| crystal | symmetry | case | method | energy of cleavage [J m-2] |
|---|---|---|---|---|
| monoclinic TiS2 | C2/m | atomically thin sheet, 3 layers | r2SCAN+D3(BJ) | 0.43 |